{"formula": "Th3P4-type trizirconium tetranitride", "case": "Mn_Zr, site fraction 1/12", "xc": "GAM", "remark": "doubtful: the moment doesn't fit the electron count, so bands are partly filled on this k-mesh", "computed HOMO-LUMO gap [eV]": 0.000}
{"formula": "Ga₃Ti₁₀As₃", "sg": "P6̄2m", "case": "vanadium atom occupying a Ti lattice site (next to 2 As, 3 Ga and 10 Ti), site fraction 1/20", "xc": "GGA-PBEsol", "remark": "doubtful", "net spin magnetisation per cell [Bohr magnetons]": 0.508}
{"formula": "VBa₃O₅", "sg": "I4/mcm", "case": "Sr_Ba (10-fold site), site fraction 1/12", "xc": "HSE", "computed HOMO-LUMO gap [eV]": 2.353, "net spin magnetisation per cell [Bohr magnetons]": 4, "maximum site-projected spin moment [Bohr magnetons]": 0.904}
{"formula": "Sn₃Ge₉Si₂", "sg": "P1", "case": "neutral V_Si (site 2 of 2), 28-atom supercell, elemental reference states", "xc": "GGA-PBEsol", "E_form [eV]": 1.42}
{"formula": "FeCaO₂Cl", "sg": "C2/m", "xc": "HSE", "remark": "not the ground state", "computed widest DOS gap near the Fermi level E_F [eV]": 2.881, "computed HOMO-LUMO gap [eV]": 2.881, "maximum site-projected spin moment [Bohr magnetons]": 4.037}
{"formula": "CaKBrI₂", "sg": "P2₁/m", "case": "(100)-oriented surface, 17.5 Å thick layer", "xc": "r²SCAN+D3(BJ)", "CBM depth below vacuum [eV]": 2.24}
{"formula": "BaMg3Ga2", "sg": "P-1", "case": "neutral Ba vacancy, 36-atom cell, from the pure elements", "xc": "AM05", "remark": "doubtful: it includes the strain energy of another functional's geometry", "E_form [eV]": 3.59}
{"formula": "Zn₄Pd₅Pt₄", "sg": "I4/m", "xc": "PET-OMat-S (machine-learned potential)", "C44 [GPa]": 70.93, "Poisson's ratio (Voigt–Reuss–Hill average)": 0.364, "polycrystalline longitudinal sound velocity [km s⁻¹]": 4.155, "isotropic aggregate V_S [km s⁻¹]": 1.923, "Θ_D (elastic) [K]": 262.0}
{"formula": "ZnHgS₂", "sg": "Pna2₁", "case": "(010)-oriented surface, 11.9 Å thick layer", "xc": "r²SCAN+D4+SOC", "remark": "doubtful: it includes the strain energy of another functional's geometry", "γ_surf [J m⁻²]": 0.44}
{"formula": "YSc2N3", "sg": "P4/nmm", "case": "(100) surface, 9.8 Å film", "xc": "r²SCAN+rVV10", "CBM depth below vacuum [eV]": 2.42}
{"formula": "RhLaP", "sg": "P6₃/mmc", "case": "Se_P, site fraction 1/8", "xc": "r²SCAN-L", "remark": "doubtful: the cell isn't fully relaxed", "density of states within about 0.4 eV of the Fermi energy [states/eV per atom]": 0.724}
{"formula": "Bi₂Ag₉Y", "sg": "P1̄", "case": "neutral Ag_Bi, 36-atom supercell, elemental reference states", "xc": "r²SCAN+SOC", "remark": "doubtful: it includes the strain energy of another functional's geometry", "E_form [eV]": 0.28}